{"compound": "Cl-terminated (-111) surface of monoclinic HfO2 with 9.2 Cl atoms per nm²", "system": "top Hf atom (originally bonded to 4 O and 3 Cl) carrying 3 C2H5 (the surface has 3 Cl fewer), surface area of 1.31 nm² per cell", "method": "r²SCAN+rVV10", "remark": "includes the strain of a crowded layer", "QTAIM charge of the Hf atom [e]": 2.28, "total Bader charge of the ligands [e]": -1.54, "Δz(Hf), outward positive [angstrom]": 3.10, "minimum Hf-surface bond length [angstrom]": 2.54, "remaining surface coordination of the Hf atom, ligands excluded": 4}
{"compound": "underdense amorphous InGaZnO4 of density 4.75 g/cm³", "system": "O atom (bonded to 1 In, 1 Ga and 1 Zn; 2.89 Å from the defect) at an O vacancy holding one H (charge -1; as H on metal; the missing O was bonded to 2 In and 1 Ga; nearest metals Ga at 1.8 Å, In at 2.2 Å, Zn at 2.7 Å, Ga at 3.0 Å and In at 3.2 Å)", "method": "DFT (r2SCAN)", "remark": "such values missed their lab check; a learned potential made the glass; it may ionize in a larger cell; metals trap two of the electrons, and in HSE06 such forms are almost never as stable as charge +1", "C_Q(¹⁷O) [MHz]": -3.34, "η (EFG)": 0.81}
{"compound": "the gas-phase reaction TiCp2Cl2 + NH3 → TiCpCl2(NH2) + CpH", "method": "ωB97M-V//PBE0-D3(BJ)", "remark": "not checked against measurements; the barrier from the reactants' complex may be much higher", "Δ‡H (one step, 298 K, from separated reactants) [kJ/mol]": 131.7, "ΔG^‡ at 298 K, 1 bar for one step, referenced to isolated reactants [kJ/mol]": 170, "ΔG^‡ at 500 K, 1 bar for one step, referenced to isolated reactants [kJ/mol]": 199, "ΔG^‡ at 700 K, 1 bar for one step, referenced to isolated reactants [kJ/mol]": 227}
{"compound": "hydroxylated monoclinic ZrO2(-111), with 2.3 terminal OH, 2.3 bridging OH and 2.3 H2O per nm²", "system": "reaction O-H* + GaMe3 → O-GaMe2* + CH4 (first ligand exchange), A = 1.33 nm² per surface cell", "method": "r²SCAN+rVV10", "remark": "this method missed its lab check on barriers", "transition state energy with respect to the isolated reactants [eV]": -0.38, "reverse reaction barrier relative to the adsorbed product state [eV]": 1.96}
{"compound": "bare (111) facet of bixbyite-structured In2O3", "system": "ligand transfer O* + TiF4 → O-TiF3* + F*, which hands F to a top In atom (originally bonded to 5 O), surface area of 1.78 nm² per cell", "method": "RPBE//r²SCAN+rVV10", "remark": "not checked against measurements; a higher saddle may lie on the way; the ligand ends on another atom", "intrinsic barrier from the adsorbed state [eV]": 0.17, "TS energy relative to separated reactants [eV]": -0.35, "activation barrier in the reverse direction [eV]": 0.22}
{"compound": "wurtzite AlN", "space_group": "P63mc", "system": "Pb on Al's site", "method": "DD-RSH-CAM", "remark": "spin-orbit coupling matters here, and is left out; a charge may not be stable; this method missed its lab check", "(+/0) thermodynamic transition level above the valence band edge [eV]": 4.15, "(+/0) thermodynamic transition level below the conduction band edge [eV]": 2.25, "(0/−) thermodynamic transition level above the valence band edge [eV]": 4.30, "(0/−) thermodynamic transition level below the conduction band edge [eV]": 2.09}
{"compound": "gas-phase addition of H2 to MoO2I2 to form Mo(OH)2I2", "method": "ωB97X-D3(BJ)", "d(H–H) of the cleaved bond in the product [angstrom]": 4.23, "Mayer index of the scissile H–H bond after cleavage, in the product": 0.00, "interatomic distance R(H-O) of the newly created bond in the product [angstrom]": 0.97, "Mayer bond order of the new H-O bond in the product": 0.93, "Hirshfeld partial charge on Mo in the reaction product [e]": 0.64}
{"compound": "bond scission of adsorbed BH2 that gives BH* and H* on tungsten (110)", "method": "r²SCAN+rVV10//rev-vdW-DF2", "remark": "the same calculation in rev-vdW-DF2 missed its lab check", "activation energy from the adsorbed reactant [eV]": 0.37}